Calculated properties

LaGaAl3 (#107), neutral vacant aluminum site (VAl) (5-fold site), 45-atom cell, chemical potentials of the pure elements / PET-OMat-S (machine-learned potential) / E_f: 0.5 eV